First-principles data

Formula & Symmetry & Case & Functional & Remark & Result \\
\hline
amorphous InGaZnO$_{4}$ with 6.9 OH groups/nm² & - & surface Ga atom (bonded to 3 O, and to N of the adsorbate; 1.1 Å below the adsorbate-free surface's top heavy atom) beside reacted SiH2(NEt2)2 (turned into C8H23N2Si (with H from the slab, on Ga and O)), coverage 0.43 per nm² & PBEsol ΔSCF on r²SCAN+rVV10 geometries & its lab check passed, but had no case like this; one small patch, and a learned potential made the glass; the surface is metastable, as it has a lower form; its calibration, in a metal, may not carry over; other products may be lower & Ga 2p3/2 binding energy (referenced to the vacuum level of the adsorbate-free surface, calibrated to one measured line) 1121.95 eV \\
wurtzite AlN & - & complex of Ca at the Al position and a N vacancy (Ca$_\text{Al}$–V$_\text{N}$), net spin 1 μB at charge -1 and 0 μB at charge -2 & HSE06 & such values missed their lab check & ΔE$_{rel}$ at q = -1, initial geometry q = -2 0.74 eV; Huang–Rhys S of the final charge state -1 after a vertical transition at the geometry of charge state -2 13; 1D effective phonon energy ħΩ, charge -1, -1/-2 CCD 48 meV; ΔE$_{rel}$ at q = -2, initial geometry q = -1 0.70 eV; Huang–Rhys S of the final charge state -2 after a vertical transition at the geometry of charge state -1 12; 1D effective phonon energy ħΩ, charge -2, -1/-2 CCD 49 meV \\
inward diffusion of B at the ferromagnetic Ni(100) surface & - & 1.8 B atoms/nm², from its most stable site on the surface to that up to 2.15 Å deep & r²SCAN+rVV10 + harmonic transition-state theory on rescaled rev-vdW-DF2 geometries and vibrations & not checked against measurements & log10 of the rate coefficient in 1/s at 200 °C 2.3; log10 of the rate coefficient in 1/s at 300 °C 4.2; log10 of the rate coefficient in 1/s at 400 °C 5.5 \\
diamond-cubic Ge & Fd-3m & complex of Bi on a lattice site and C on a lattice site (Bi$_\text{Ge}$–C$_\text{Ge}$), net spin 0 μB at charge +1 and 1 μB at charge 0 & r2SCAN & from an extrapolated curve; such values missed their lab check & ΔE$_{rel}$ at q = 0, initial geometry q = +1 0.14 eV; Huang–Rhys S of the final charge state 0 after a vertical transition at the geometry of charge state +1 12 \\